First-principles data

## adsorbed SiF on Rh(211)
rev-vdW-DF2 results
d_min(Si–Rh), adsorbate Si to surface Rh: 2.38 Å
F–Si bond distance in the adsorbate: 1.61 Å

## dissociative electron ionisation of an isolated SeCl(NCO) molecule into SeCl⁺, neutral NCO and 2 outgoing electrons
ωB97M-V//ωB97X-D3(BJ) results
remark: not checked against measurements
Eth (thermochemical, 0 K): 11.76 eV

## gallium nitride, pair made of interstitial H and Fe on the Ga site, charge 0, spin 2, about Cs symmetry, nucleus: Ga with 4 N at 1.94 to 1.96 Å, 2.93 Å from the atom with the most spin, mean of 2 alike
DD-PBE0 on HSE06 geometries results
remark: the isotropic part lacks core polarization
⁶⁹Ga isotropic hyperfine coupling: 8.34 MHz
⁶⁹Ga anisotropic hyperfine parameter b (A∥ = a + 2b): 0.89 MHz

## gas-phase dissociative electron attachment e⁻ + GeMe3(SiMe3) → GeMe2(SiMe3)⁻ + CH3
PBE0-D3(BJ)//ωB97X-D3(BJ) results
remark: not checked against measurements
Eth (thermochemical, 0 K): 1.94 eV

## Pt(OH) + O⁻ channel of DEA to gaseous PtO(OH)
B2GP-PLYP-D3(BJ)//ωB97X-D3(BJ) results
remark: not checked against measurements; spin-contaminated
Eth (thermochemical, 0 K): 2.89 eV

## reaction LuF₃(g) → LuF₂(g) + F(g)
r²SCAN-D4//ωB97X-D3(BJ) results
remark: not checked against measurements
BDE at 0 K: 6.43 eV

## the aqueous cleavage of the In-O bond of [In(OH)3-OSi(OH)3]⁻ (a cluster model of a silicate of In) by HF2⁻, 3 further explicit waters, etchant at 1 mol/L, a path on which the metal first binds the new group
LC-ωPBE-D3(BJ)/SMD//B3LYP-D4 results
remark: this method missed its lab check; continuum solvation is poor at so high a charge; the metal has fewer neighbors than in many solids, so may react far more easily than its film; the metal may hold too few waters; ωB97M-V's barriers on metals are below measured ones; forms with a further bridge, which can be much lower, were left out
free energy of activation ΔG_act (25 °C, max. rise from reactants or any prior minimum): 22.4 kJ/mol
decadic logarithm of the Eyring–Polanyi rate per bond in s⁻¹ at 25 °C with etchant at 1 mol dm⁻³: 8.9

## aqueous half-reaction [CeO(H2O)6]²⁺ + H2O + H⁺ + e⁻ ⇌ [Ce(OH)(H2O)7]²⁺
LC-ωPBE-D3(BJ)/SMD//B3LYP-D4 with no outer waters results
remark: the same calculation in ωB97M-V/SMD missed its lab check; the method's mean absolute error on like measurements is 0.44 V
standard reduction potential E° versus the standard hydrogen electrode: 1.56 V

## monoclinic hafnium oxide, Ni on the Hf site, spin state with total moment 1 μB for defect charge -1 and 2 μB for defect charge -2
r²SCAN + one-dimensional multiphonon theory with HSE06 coupling results
remark: the spin is unsure; the host also self-traps holes; from an extrapolated curve; near or past the s-wave limit, so it only shows fast capture; depends on where the coupling is taken; such values missed their lab check badly, and real capture can be far faster
direct nonradiative multiphonon hole capture cross section at T = 300 K, initial charge state -2: 6.4e-14 cm²

## a-InGaZnO₄ model prepared by cooling at 3 K/ps, Ga atom (bonded to 5 O; 1.60 Å from the defect) at an O vacancy holding one H (charge +1; as H on metal; the missing O was bonded to 3 Ga; nearest metals Ga at 1.6 Å, Ga at 2.1 Å, Ga at 2.7 Å, Ga at 2.8 Å and In at 3.3 Å)
r2SCAN meta-GGA results
remark: such values missed their lab check; a learned potential made the glass; includes a lasting rearrangement of the glass
⁷¹Ga quadrupolar coupling constant C_Q: -9.0 MHz
asymmetry parameter η of the electric field gradient tensor: 0.55

## iridium (Fm3̄m, No. 225), substitutional Sn on the Ir site at the 1/2⟨110⟩ edge dislocation, dislocation with b = 1/2⟨110⟩ lying along ⟨112⟩ in the (111) slip plane, defect–image distance 9.4 Å along the line
DFT (PBEsol) results
nearest-neighbor distance of Sn in the bulk: 2.75 Å
q_Löwdin(Sn), bulk: -0.25 e

## bare Ru(0001) slab, reaction [C4H9N]H* + HfCp(NMe2)3 → [C4H9N]Hf(C5H5)(NMe2)2* + HNMe2 (HfCp(NMe2)3 = (cyclopentadienyl)tris(dimethylamido)hafnium) at a full inhibitor layer of butylamine (bound by BuNH2 → C4H10N* + ½ H2; 2.5 per nm²), supercell area 1.57 nm², p_gas = 10 Pa
transition-state theory on optB88-vdW//r²SCAN+rVV10 results
remark: not checked against measurements; an unconfirmed saddle; the separated products may be too high; with estimated vibrations
base-10 logarithm of the per-site net rate in s⁻¹ at 150 °C, assuming no competing reactions: -9.7
base-10 logarithm of the per-site net rate in s⁻¹ at 250 °C, assuming no competing reactions: -9.2
base-10 logarithm of the per-site net rate in s⁻¹ at 350 °C, assuming no competing reactions: -8.8

## amorphous mixed oxide of indium, gallium and zinc in the atomic proportions 1:4:1, O atom (bonded to 1 In, 1 Ga and 1 Zn; 3.06 Å from the defect) at an O vacancy (charge +2; the missing O was bonded to 3 Ga; nearest metals Ga at 2.0 Å, Ga at 2.1 Å, Ga at 2.2 Å, Ga at 2.9 Å and Ga at 3.5 Å)
r2SCAN meta-GGA results
remark: not checked against measurements; a learned potential made the glass; includes a lasting rearrangement of the glass; without the cell's charged background, about 0.2 eV higher per unit of positive charge; with the core hole its sign may differ
initial-state O 1s core-level shift (CLS) from the mean O binding energy in the defect-free film: -0.03 eV
O 1s binding energy shift in the initial-state approximation, relative to the same atom without the defect: 0.18 eV

## amorphous In-Ga-Zn oxide (In:Ga:Zn = 2:2:1), O atom (neighbours Ga at 1.86 Å (which has 4 O), Ga at 1.88 Å (4 O), In at 2.18 Å (5 O)), defect-free, quenched sample 6
r²SCAN ΔSCF results
remark: not checked against measurements; a learned potential made the glass
XPS chemical shift ΔEb of the O 1s level relative to its mean in the defect-free film: 0.22 eV

## a-Al₂O₃/β-Ga₂O₃(2̄01), Ga atom (bonded to 1 H at 1.74 Å and 3 O at 1.79 to 1.82 Å; bonded to the added H; 0.6 Å into the β-Ga2O3 from the interface) at an O vacancy with added H (charge +1; 1.0 Å into the β-Ga2O3 from the interface) in a stack
PBEsol ΔSCF on HSE06 geometries results
remark: atoms' shifts narrowly missed their lab check; one small model of the interface; the glass has partly ordered
Ga 2p chemical shift relative to the same atom in the absence of the defect: 0.71 eV
contribution of initial-state effects to the gallium 2p XPS shift compared with the same atom without the defect: 1.02 eV
core-hole screening contribution to the Ga 2p shift with respect to the same atom in the absence of the defect: -0.31 eV

## a-Al₂O₃ with a surface OH coverage of 7.2 per nm², MoO2Cl2 adsorbed on a full inhibitor layer of aniline (bound by aniline + OH* → C6H6N* + H2O; 4.5 per nm²), supercell area 1.11 nm², p_gas = 10 Pa
transition-state theory on rev-vdW-DF2//r²SCAN+rVV10 results
remark: not checked against measurements; one patch of a glass that a learned potential made; the slab has a lower form; with estimated vibrations
log10(equilibrium coverage) of the molecularly adsorbed species at 400 °C, as a fraction of sites and with reactions neglected: -11.4

## the gas-phase dissociation AlMe2(OSiH3)⁺ → AlMe2⁺ + SiH3O
ωB97M-V//ωB97X-D3(BJ) results
remark: not checked against measurements
dissociation energy at 0 K: 2.75 eV

## pseudomorphically strained Rh thin film on an adsorbate-free ZrN(100) substrate, 2 ML film
r²SCAN+rVV10 results
electron work function: 4.56 eV
minimum first-layer–substrate N distance: 2.10 Å
first-layer Bader charge per atom: -0.24 e
magnitude of the topmost atomic layer's Hirshfeld magnetic moment per atom (spin only): 1.44 μ_B
top-layer εd relative to EF: -1.64 eV

## acid hydrolysis of the Ge–O bond in the GeO₂ cluster model Ge(OH)₃-OGe(OH)₃ by aqueous H₃O⁺, 3 additional explicit H₂O, etchant at 1 mol L⁻¹, alternative pathway (associative) rather than the lowest found
ωB97M-V/SMD//B3LYP-D4 results
remark: this method missed its lab check; probably too high, as the hydronium must stay beside the bond
free energy of activation ΔG_act (25 °C, max. rise from reactants or any prior minimum): 55.4 kJ/mol

## InAs (F-43m), slip by 1/2[1-10] on (111), in the glide set
r2SCAN meta-GGA results
magnitude of the slip displacement vector: 4.320 Å

## doubly H-occupied O vacancy in amorphous indium gallium zinc oxide (In:Ga:Zn = 3:2:1)
HISS results
remark: a learned potential made the glass; not checked against measurements; in r2SCAN it would probably ionise first at some sites
σ(Ea,min) over sites for a single metal-to-metal H hop, q = 0: 0.40 eV
std. dev. over sites of the min. single-hop barrier height, 2 H on metals → H on metal + OH, q = 0: 0.51 eV

## tetragonal (P42/nmc) HfO2 with La on 6.25% of the cation sites, compensating vacancies on 1.56% of the O sites and uncompensated vacancies on 3.12% of the O sites, stress-free, one quasi-random Hf30La2O61 cell
r2SCAN meta-GGA results
remark: not checked against measurements; the tetragonal cell is distorted, and is tetragonal only on average
average high-frequency dielectric constant ε∞: 5.03

## gas-phase dissociative electron attachment e⁻ + YCl3(NCMe) → YCl2(NCMe) + Cl⁻, NCMe: acetonitrile
B2GP-PLYP-D3(BJ)//ωB97X-D3(BJ) results
remark: not checked against measurements
Eth (thermochemical, 0 K): 1.76 eV

## NbPSe (Immm), r2SCAN structure, axes a < b < c
DFT (PBEsol) results
vF (Fermi-surface average): 4.34 ×10⁵ m/s